Computed values

When ThFe4Co (11-22) (space group P-6m2) is calculated with DFT (r2SCAN), the surface energy is 2.12 J/m2.
When Ag2CdSiTe4 (110) (space group I-4) is calculated with DFT (r2SCAN), the adsorption energy of whole H2 in r2SCAN is -0.05 eV.
When the (10-10) surface of Sc4InN3 (space group P63/mmc) is calculated with DFT (r2SCAN) (remark: on (10−10), with the saddle 0.18 eV below the gas), the barrier to splitting gaseous H2 in r2SCAN is 0 eV.
When the (101) surface of Mg4NiPb (space group P4/nbm) (no spin) is calculated with DFT (r2SCAN) (remark: perhaps lowered by a distortion), the surface energy is 0.66 J/m2.
When Sb2TeS2 (space group Pnma) is calculated with r²SCAN+rVV10, the shear modulus is 16 GPa and the Young's modulus is 41 GPa.
We ran DFT (r2SCAN) on the (010) surface of Cs2MnS2 (space group Ibam) and found that its surface energy is 0.15 J/m2.
When In2SnBr6 (space group R3) is calculated with hybrid DFT (HSE06), the computed band gap is 2.69 eV.
When Ni7GaAs2 (space group I4/mmm) is calculated with DFT (r2SCAN), the bulk modulus is 181 GPa.
When Nd3Ni4Si4 (space group Immm) is calculated with DFT (r2SCAN) (remark: 4f moments left out), the net magnetic moment is 0.00 μB/atom.
When cubic BaTiO3 (211) is calculated with HSE06, as a correction to r²SCAN+rVV10 (remark: the crystal distorts in a learned potential), the ionisation energy by HSE06 is 6.84 eV and the electron affinity by HSE06 is 3.59 eV. When BaTiO3 (P4mm) is measured, the electron affinity is 3.82 eV.
We ran hybrid DFT (HSE06) on Zn4Fe4Rh3TiO16 (space group C2/c) and found that its formation energy is -1.65 eV/atom.
We ran r²SCAN+rVV10 on the (101) surface of ScRhGe (space group Pnma) and found that its work function is 3.58 eV.
When KPd5As3 (space group Cmcm) is calculated with RPBE (remark: +0.62 eV on another face), the adsorption energy of O by RPBE is 0.89 eV.
When Gd11Al20SbO48 (space group F222) (gap: HSE06, wavelength: 589, thickness: 500) is calculated with an independent-particle absorption spectrum (r²SCAN, shifted to HSE06's gap), the computed height of the onset of absorption above the band gap is 0.24 eV, the refractive index at 589 nm is 1.90 and the birefringence at 589 nm is 0.003.
When NaTiO(BO3) (space group Pnma) is calculated with DFT (r2SCAN), the formation energy is -2.75 eV/atom.
We ran hybrid DFT (HSE06) on AgC2S2O6F6 (space group P-1) and found that its computed band gap is 2.18 eV.
We ran hybrid DFT (HSE06) on TbBiSe3 (space group R3m) (remark: 4f levels left out) and found that its computed band gap is 1.58 eV.
We ran DFT (r2SCAN) on Pb6(BAs4O16)(AsO4) (space group P-4) and found that its density is 6.36 g/cm³, its energy above competing phases is -3 meV/atom and its cohesive energy is 4.48 eV/atom. As measured, Pb6(AsO4)(B(AsO4)4) (phase not stated) has a density of 6.476 g/cm³ (single crystal, X-ray density).
When Rh2Pd3 (space group R-3m) is calculated with DFT (r2SCAN) (remark: the magnetic order is undecided), the net magnetic moment is 0.13 μB/atom.
We ran r²SCAN+rVV10 on La3AuN (space group Pnma) and found that its bulk modulus is 78 GPa.
When SbTe2 (space group P-3m1) is calculated with r²SCAN+D4, the exfoliation energy is 20.6 meV/Å² and the exfoliation energy without the dispersion term is 6.49 meV/Å².
We ran DFT (r2SCAN) on a Zn interstitial (Zn_i) in Ba2Pd3In5 (space group Ibam) (remark: with the framework broken) and found that its binding energy of one added Zn atom is -0.55 eV.
When antiperovskite Mn3ZnN (space group Pm-3m) is calculated with DFT (r2SCAN), the density is 6.59 g/cm³, the energy above competing phases is -19 meV/atom and the states at Fermi level is 0.54 per eV per atom.
We ran hybrid DFT (HSE06) on Ca3SnV4(PO4)8 (space group Cm) and found that its density is 3.37 g/cm³ and its energy above competing phases is 50 meV/atom.
We ran r²SCAN+rVV10 on ThBi2 (space group P4/nmm) and found that its density is 11.34 g/cm³, its energy above competing phases is -56 meV/atom, its cohesive energy is 4.51 eV/atom and its states at Fermi level is 0.35 per eV per atom.
When Ba2O(SeO4) (space group P21/c) is calculated with r²SCAN+rVV10, the volume is 18.4 Å³/atom.
When BaCaV2O7 (space group P21/c) (element: O) is calculated with r²SCAN+U, the energy of a vacancy of O in a face is 4.71 eV.
When Hg8Zn3ReTe12 (01-1) (space group P1) is calculated with r²SCAN+rVV10, the surface energy is 0.33 J/m2.
When Lu2IrIn (331) (space group Fm-3m) is calculated with DFT (r2SCAN), the surface energy is 1.03 J/m2.
We ran DFT (r2SCAN) on BaSnO3 (space group R-3) and found that its net magnetic moment is 0.00 μB/atom.
We ran r²SCAN+rVV10 on CaPbTe2 (10-14) (space group R-3m) (against: Si) and found that its semilocal ionisation energy is 4.53 eV and its semilocal electron affinity is 2.66 eV.
When RbBiSiS4 (10-2) (space group P21/c) is calculated with DFT (r2SCAN), the surface energy is 0.17 J/m2.